{"compound": "tetragonal ScZrTiTaO8", "space_group": "I-4, #82", "method": "SevenNet-l3i5+D3(BJ) (machine-learned potential)", "remark": "doubtful: the cell and its end members may not have kept one structure", "enthalpy of mixing ΔH_mix from the I-4 end members ScTi2TaO8 and ScZr2TaO8 [meV atom⁻¹]": 17.48}